Calculations on the point defect Be_Al in ordered Sc₀.₁₂₅Al₀.₈₇₅N (#8) (chemically ordered alloy, 2a site, 4 N neighbors, mean bond length 1.91 Å) with DD-RSH-CAM (remark: this method missed its lab check on levels) yield a no-phonon line energy for electron trapping by the defect in charge state 0 of 3.95 eV, a relaxation energy for electron capture in charge state 0 of 0.85 eV, a mean phonon energy ħω for electron capture at q = 0 of 75 meV, a lower bound to the Huang-Rhys S factor for electron capture at a centre in charge state 0 of 11.4, a classical barrier for electron capture by multiphonon emission at a center of charge 0 of 2.81 eV and a vertical emission energy for radiative electron capture by the 0 state of 3.10 eV.
Calculations on the solution equilibrium C₇H₆O₂ ⇄ C₇H₅O₂⁻ + H⁺ (solvent: water) (ligand, in any protonation state: benzoate) with ωB97M-V/SMD//B3LYP-D4 with no outer waters and a literature proton hydration energy (remark: this method missed its lab check; the method's mean absolute error on like measurements is 3.0 log units) yield a dissociation constant (pKa, 25 °C) of 5.4 and a standard Gibbs free energy of reaction at 25 °C of 31.1 kJ mol⁻¹.
Calculations on a-In₂O₃ containing one excess H2O as molecular water or two hydroxyls (at a site beside a void where it rests at charge 0 as two hydroxyls, with O bonded to In at 2.18 Å, In at 2.22 Å, In at 2.27 Å, and O bonded to In at 2.19 Å, In at 2.20 Å, In at 2.35 Å) with HISS (remark: a learned potential made the glass; not checked against measurements, and a related check on crystals missed; one site in one model) yield an energy of two hydroxyls relative to the intact molecule of -0.10 eV.
With r2SCAN, we obtain for the P21/c monoclinic phase of HfO₂ with Gd dopants at 12.5% of cation sites and charge-neutralizing O vacancies at 3.12% of sites (lattice-matched to the polar phase's (001) plane under -2% biaxial strain, own minimum-energy orientation, cation disorder from a single Hf₂₈Gd₄O₆₂ SQS) (remark: not checked against measurements) a shortest pseudocubic lattice parameter of 4.976 Å, a bpc (apc ≤ bpc ≤ cpc) of 5.168 Å and a longest cell edge in the pseudocubic setting of 5.408 Å.
Calculations on bulk Ge (Fd-3m) containing Sn_Ge defects at a site fraction of 1.85% (8.1×10²⁰ cm⁻³) (periodically doped with neutral impurities, r2SCAN cell parameters from before doping, excluding SOC, CB edge read at the L point) with TASK on r2SCAN geometries (remark: not checked against measurements) yield an energy of the Γ valley above the CBM (undoped) of -0.077 eV, a doping-induced change in the conduction valley offset EΓ − Ec of -0.011 eV, an energy separation of the Δ valley at 0.81 ΓX from the conduction band edge in the undoped material of 0.439 eV and a doping-induced change in the Δ-valley energy (k = 0.81 ΓX) relative to the conduction band edge of -0.026 eV.
With r2SCAN on r2SCAN+rVV10 geometries, we obtain for an S atom (in O2S; bonded to 2 O) of reacted SO2Cl2 (split into O2S (on Cu) and 2 × Cl (on Cu)) on clean Cu(111) (at a coverage of 1.14/nm²) (remark: other products may be lower) a ground-state q_Bader(S) of 1.96 e, a QTAIM charge of S in the presence of the core hole, including the hole's charge of 1.43 e and a Bader electrons gained by the adsorbate upon core-hole creation (overestimates the charge transfer) of 1.09.
With r2SCAN ΔSCF on r2SCAN+rVV10 geometries, we obtain for a Zn atom (in C2H5Zn; bonded to C, and to 3 O of the surface) of the adsorbed product of the step O-H* + ZnEt2 → O-ZnEt* + C2H6 on (0001)-oriented α-Al₂O₃ with its surface hydroxylated to 15.3 bridging OH per nm² (at a coverage of 0.73/nm²) (remark: not checked against measurements; the product may have lower forms) a core-level Zn 2p3/2 binding-energy shift (relative to Zn bonded to 2 C in gaseous ZnEt2) of -2.79 eV, an initial-state part of the Zn 2p3/2 shift (relative to Zn bonded to 2 C in gaseous ZnEt2) of -2.05 eV and a final-state (screening) part of the Zn 2p3/2 shift (relative to Zn bonded to 2 C in gaseous ZnEt2) of -0.74 eV.
Calculations on N on Si's site next to Zn on Si's site in diamond cubic Si (Fd-3m) (charge 0, spin 1/2, about Cs symmetry, nucleus: Si with 4 Si at 2.36 to 2.37 Å, 3.85 Å from the atom with the most spin, mean of 2 alike) with PBEsol on HSE06 geometries (remark: the isotropic part lacks core polarization) yield a ²⁹Si isotropic hyperfine coupling constant of -5.10 MHz and a b(²⁹Si) (A∥ = a + 2b) of -2.39 MHz.
With r2SCAN+rVV10, we obtain for a slab model of the orthorhombic Pca21 HfO₂ (101) surface (free-standing, 8 cation layers) (in-plane lattice biaxially strained by +3%, c is the polar axis, negative face decorated with H⁺ and positive face with OH⁻, each at 1 per 39 Å²) (remark: the same calculation in HSE06 missed its lab check; sensitive to the arrangement of H; the k-mesh can miss a band edge) a depth of the bulk valence band maximum below the vacuum level of the positive polar face of 7.62 eV and an ionisation energy from the bulk band edge (polarisation's negative face) of 5.86 eV.
With HSE06 on r2SCAN+rVV10 geometries, we obtain for an antiparallel bilayer of boron phosphide on WS2 in AbA Cb stacking (sites labeled bottom to top, uppercase for anions and lowercase for cations, strained to the same lattice parameter) (remark: not checked against measurements) a K-point valence band edge referenced to the upper vacuum level of -5.422 eV, a share of the VBM partial charge density in layer 1 from the bottom of 15 %, a share of the VBM partial charge density in layer 2 from the bottom of 85 %, a CBM energy at the K point referenced to the top-surface vacuum level of -4.133 eV, a layer-projected weight of the conduction band minimum (CBM) on layer 1 from the bottom of 1 % and a layer-projected weight of the conduction band minimum (CBM) on layer 2 from the bottom of 99 %.
With ωB97M-V/C-PCM//B3LYP-D4, we obtain for the aqueous cleavage of the Si-Si bond of SiH(GeH3)(SiH3)-SiH3 (a cluster model of SiGe) by OH⁻ (3 further explicit waters, etchant at 1 mol/L, associative path) (remark: this method missed its lab check) a G(reactant complex) − G(separated reactants) at 25 °C of 45.2 kJ mol⁻¹, a ΔG‡(TS1) vs. separated reactants (Si–O formation, 25 °C) of 42.5 kJ mol⁻¹, a G_rel of the 1st intermediate (adduct, T = 25 °C, referenced to separated reactants) of 12.8 kJ mol⁻¹, a relative Gibbs energy of TS2 (Si-Si cleavage, 25 °C, separated reactants = 0) of 51.0 kJ mol⁻¹, a ΔG of the second intermediate vs. separated reactants (bond broken, new group bound to the center, 25 °C) of 40.8 kJ mol⁻¹ and a ΔG of the product complex vs. separated reactants (25 °C) of -56.2 kJ mol⁻¹.
With r2SCAN+rVV10, we obtain for magnesium- and tantalum-codoped wurtzite AlN, with 25% and 12.5% of cation sites occupied, respectively ((0001) film, -1% biaxial strain, Al₃₀Mg₁₂Ta₆N₄₈ SQS cell, homogeneous polarization switching via the h-BN-like structure) a mean anion displacement relative to the cations of 1.198 Å and an average dynamical charge per anion along the switching path of -2.98 e.
With r2SCAN+rVV10, we obtain for wurtzite Al0.75Sc0.25N with O on 6.25% of the anion sites and compensating vacancies on 2.08% of the cation sites ((0001) film at -1% biaxial strain, one quasi-random Al35Sc12N45O3 cell, single domain) (remark: this method missed its lab check) a clamped-film piezoelectric coefficient d33,f along the film normal of 6.56 pm/V.
Calculations on a Ga atom (bonded to 4 O at 1.80 to 2.01 Å) in amorphous In-Ga-Zn-O (In:Ga:Zn = 1:3:2) (sample 4, generated by quenching, no defect introduced) with r2SCAN with semicore states (remark: such values missed their lab check; a learned potential made the glass) yield a ⁷¹Ga QCC (C_Q) of 32.1 MHz.
With HISS, we obtain for interstitial H in amorphous In-Zn oxide (In:Zn = 1:2) (mean over samples) (remark: a learned potential made the glass; not checked against measurements; some of its traps are shallow in r2SCAN, and may ionise in a larger cell) a defect level +1/-1 below EC (positive = below the CBM), with each charge state at its minimum-energy site of -0.47 eV.
Calculations on interstitial H near the interface of amorphous Al2O3 on amorphous In3GaZn2O8 (2.8 Å into the amorphous In3GaZn2O8 from interface 1, bonded to 1 O at charge +1, bonded to 1 In + 1 Zn at charge -1) with r2SCAN (remark: one site in one model; its depth differs with its charge; the same calculation in HSE06 missed its lab check) yield an effective U for charge state 0 of -3.22 eV.